When NbS3 (Pnma) is calculated with r2SCAN+rVV10, the density is 3.88 g/cm³, the energy above competing phases is 34 meV/atom and the cohesive energy is 4.94 eV/atom. As measured, NbS3 (distorted ZrSe3 type, P-1) has a density of 4.143 g/cm³. We ran r2SCAN+rVV10 on TlMgSb (Pnma, #62) and found that its net magnetic moment is 0.00 μB/atom. We ran PBEsol on PbInNi3S2 (R-3m, #166) and found that its phonon-limited resistivity at 300 K along the best direction is 64.64 μΩ cm, its ratio of the highest to the lowest resistivity by direction is 1.37, its phonon-limited resistivity at 77 K by Ziman's formula is 12.63 μΩ cm, its rise of the phonon-limited resistivity with temperature at 300 K is 0.36 % per K, its Drude lifetime of the electrons at 300 K is 7.0 fs and its plasma energy in PBEsol is 3.13 eV. We ran r2SCAN, of the electrons alone, at long wavelengths on NbNaSe2 (P6_3/mmc, #194) and found that its refractive index is 3.430 and its birefringence is 1.368. We ran r2SCAN+rVV10 on Li4MoO5 (Cc) and found that its density is 3.92 g/cm³, its energy above competing phases is 13 meV/atom and its cohesive energy is 4.98 eV/atom. When CsBr2F (P4/mmm, #123) is calculated with r2SCAN+rVV10, the bulk modulus is 21 GPa. When ScMgPtTl (F-43m) is calculated with r2SCAN, the formation energy is -0.52 eV/atom. When CdSe (Fm-3m) is calculated with HSE06, the theoretical band gap is 0.35 eV. Experimentally, CdSe (α, P63mc) has a band gap of 1.74 eV (298 K).